Simulation summary

[PET-OMat-S (machine-learned potential)] Ba2SrMgTe4 (P2/m, monoclinic): modulus of rigidity (Hill average) = 16.86 GPa, Hill-averaged Young's modulus = 43.17 GPa, νH = 0.280, longitudinal sound velocity vl (polycrystalline) = 3.368 km s⁻¹, transverse acoustic velocity vT in polycrystalline form = 1.861 km s⁻¹, θD from elastic constants = 183.2 K
[PET-OMat-S (machine-learned potential)] TiNi5As (P4/mmm): modulus of rigidity (Hill average) = 69.59 GPa, Hill-averaged Young's modulus = 183.9 GPa, elastic stiffness constant C11 = 236.8 GPa, elastic stiffness constant C12 = 137.0 GPa, elastic stiffness constant C13 = 142.1 GPa, elastic stiffness constant C33 = 225.4 GPa
[DFT (PBEsol)] Na2TiWN4 (I-4): modulus of rigidity (Hill average) = 35.73 GPa, Hill-averaged Young's modulus = 91.77 GPa, elastic stiffness constant C11 = 125.1 GPa, elastic stiffness constant C12 = 35.33 GPa, elastic stiffness constant C13 = 56.42 GPa
[MACE-MPA-0 (machine-learned potential)] Hg3ZnSe3Te (Pmm2, orthorhombic): modulus of rigidity (Hill average) = 14.54 GPa, Hill-averaged Young's modulus = 38.98 GPa, νH = 0.340, longitudinal sound velocity vl (polycrystalline) = 2.933 km s⁻¹, transverse acoustic velocity vT in polycrystalline form = 1.443 km s⁻¹, θD from elastic constants = 154.1 K